1. ZrSnO4 (P21/c): DFT-PBE (remark: doubtful: the cell and its end members may not have kept one structure) ΔH_mix relative to SnO2 (Pa-3) and ZrO2 (Pa-3) 45.50 meV per atom